DFT results

compound, space group, functional, result
triclinic C12H22N10O8, P-1, r2SCAN+rVV10, electron effective mass m_n* (density of states) 7.4 m0; effective density of states at the conduction band edge at 300 K 5.1e+20 cm⁻³; energy separation between the two lowest conduction bands 1.89 eV; m_h* 19 m0; valence band DOS mass 9.9 m0; effective density of states at the valence band edge at 300 K 7.8e+20 cm⁻³
monoclinic C6H4Cl2MnN2, P2_1/c, r2SCAN+rVV10, electron effective mass m_n* (density of states) 2.8 m0; effective density of states at the conduction band edge at 300 K 1.2e+20 cm⁻³; energy of the next same-spin conduction band above the lowest conduction band 0.00 eV; m_h* 15 m0; valence band DOS mass 12 m0; effective density of states at the valence band edge at 300 K 1e+21 cm⁻³